Computed values

When an O atom (bonded to 3 In and 1 Ga; 3.83 Å from the defect) at an O vacancy (charge +2; the missing O was bonded to 3 In and 1 Ga; nearest metals Ga at 2.2 Å, In at 2.2 Å, In at 2.3 Å, In at 2.6 Å and Ga at 3.4 Å) in InGaZnO₄ in the amorphous phase is calculated with LAK on r2SCAN geometries (remark: such values missed their lab check; a learned potential made the glass), the C_Q(¹⁷O) is 2.58 MHz.